Computed values

WMn$_{2}$Sn (space group Fm$\bar{3}$m, No. 225), +3.6% (001) biaxial strain by GGA-PBE -> calculated density 11.60 g/cm^3, mean NN distance 2.679 Å, minimum distance from Mn to its nearest neighbors 2.679 Å, d$_{max}$ from Mn to its first coordination shell 2.679 Å, relative change in the (001) interplanar spacing -2.671 %
NaLiNbO$_{2}$ (space group Cm, No. 8) by GGA-PBE -> calculated density 3.975 g/cm^3, mean NN distance 2.116 Å, a-axis lattice constant 5.075 Å, unit-cell parameter b 2.947 Å, unit-cell parameter c 8.651 Å, conventional-cell β 90.09 °
Cu$_{2}$GaBS$_{4}$ (space group I$\bar{4}$, No. 82) by GGA-PBEsol -> calculated density 4.385 g/cm^3, mean NN distance 2.062 Å, a-axis lattice constant 5.086 Å, unit-cell parameter c 9.834 Å, average first-shell bond length around the S site 1.937 Å
SnZn$_{2}$PAs (space group P4mm, No. 99) by GGA-PBE -> calculated density 5.106 g/cm^3, mean NN distance 2.595 Å, a-axis lattice constant 4.144 Å, unit-cell parameter c 6.730 Å, average distance from the Sn site to its 9 nearest neighbors 3.115 Å
WMoN$_{2}$ (space group P$\bar{6}$m2, No. 187) by GGA-PBE -> calculated density 12.59 g/cm^3, mean NN distance 2.177 Å, a-axis lattice constant 2.843 Å, unit-cell parameter c 11.60 Å, average distance from the W site to its 6 nearest neighbors 2.188 Å
In$_{2}$GaSe$_{3}$ (space group P$\bar{3}$m1, No. 164) by GGA-PBEsol -> calculated density 6.444 g/cm^3, mean NN distance 2.834 Å, a-axis lattice constant 4.034 Å, unit-cell parameter c 9.803 Å, average distance from the Se site to its 6 nearest neighbors 2.846 Å
TlNaTiF$_{6}$ (space group F$\bar{4}$3m, No. 216) by GGA-PBE -> calculated density 4.175 g/cm^3, mean NN distance 2.075 Å, a-axis lattice constant 8.524 Å, average distance from the Tl site to its 12 nearest neighbors 3.023 Å
Hf2Ti2N3 (space group R3m) by GGA-PBEsol -> calculated density 10.02 g/cm^3, mean NN distance 2.152 Å, a-axis lattice constant 3.054 Å, unit-cell parameter c 30.43 Å, average distance from the Ti site to its 6 nearest neighbors 2.147 Å